r2SCAN run on Na3Ca2Ti3O8 (space group R-3m) finished: enthalpy of formation = -2.79 eV per atom
r²SCAN+rVV10 run on CaHg4F10 (space group R-3m) finished: crystallographic density Dx = 8.23 g/cc, formation energy with respect to competing phases = 7 meV/atom, cohesion energy = 3.12 eV per atom
r2SCAN run on La3Eu2Pb3 (space group P63/mcm) finished: enthalpy of formation = -0.75 eV per atom
PBE run on LuPO4 (space group P6_422) finished: magnetization M = 0.00 μB/atom